DFT results

rev-vdW-DF2 gives the band of the O-H stretch of hydrogen-bonded OH bonded to Si (one mode per cell) at the reacting site after the step O-H* + Hf(OEt)4 → O-Hf(OEt)3* + EtOH on α-cristobalite SiO₂(101) surface with 4.9 single silanol groups per nm² (1.6 nm² cell) (remark: such values missed their lab check in r2SCAN+rVV10; the product may have lower forms) a harmonic wavenumber of 2936 cm-1.

HSE06 hybrid DFT predicts that a defect pair of a vacant oxygen site and hafnium-site strontium (Va_{O}–Sr_{Hf}) in ferroelectric orthorhombic HfO₂ (charge +1, spin 1/2, on the O site with 3 Hf at a mean 2.10 Å, about C1 symmetry, nucleus: O with 3 Hf at 2.12 to 2.16 Å and 1 Sr at 2.72 Å, 2.66 Å from the atom with the most spin) (remark: this charge is never the stable one; the electron may be partly the host's own) has an isotropic ¹⁷O hyperfine coupling a of -5.81 MHz, an axial ¹⁷O hyperfine coupling b (A∥ = a + 2b) of -3.62 MHz, a net spin on the atom (in its Voronoi cell) of 0.019 electrons, a net s spin on the atom (in its PAW sphere) of 0.001 electrons and a net p spin on the atom (in its PAW sphere) of 0.018 electrons.